- Ba$_{2}$Sr$_{7}$ (P-3m1): r2SCAN meta-GGA lattice parameter a 6.887 Å, lattice constant c 12.61 Å, theoretical density 2.847 g/cm^3, mean distance to the closest neighbouring atom 4.183 Å, minimum nearest-neighbour distance 4.164 Å